compound; space group; method; ΔEf [eV atom⁻¹]
In2CuAgS4; I-42m; PET-OMat-S (machine-learned potential); -0.47
lithium metathioborate (LiBS2); I-42d; SevenNet-0+D3(BJ) (machine-learned potential); -0.93
Nb2Hf; P-62m; DFT-PBEsol; 0.26
Ta2MoSi; P42/mmc; PET-OMAD-S (machine-learned potential); -0.35
AlInCaCl6; P312; DFT-r2SCAN; -1.90
ordered In0.2Ga0.8Bi; I-4m2; r2SCAN+SOC; -0.01
RhRu5MoW; Amm2; SevenNet-0 (machine-learned potential); -0.18
CaK2Cl4; C2/m; DFT-PBEsol; -2.20